Task: estimate the r2SCAN ΔSCF on r2SCAN+rVV10 geometries result for a surface Mg atom (bonded to 5 O, and to F of the adsorbate; 2.2 Å below the adsorbate-free surface's top heavy atom) beside reacted F2 (split into 2 × F (on Mg)) on bare MgO (100) substrate (coverage 0.71 per nm²) (remark: its lab check passed, but had no case like this; its calibration, in a metal, may not carry over; other products may be lower).
Answer: Mg 2p3/2 binding energy (referenced to the vacuum level of the adsorbate-free surface, calibrated to one measured line) 53.27 eV